DFT results

| compound | symmetry | functional | density [g/cm^3] | energy above the convex hull of competing phases [meV/atom] | atomization energy per atom [eV/atom] |
|---|---|---|---|---|---|
| orthorhombic Mg₆Ge₂Si | Immm, no. 71 | DFT-r2SCAN | 2.75 | 0 | 2.82 |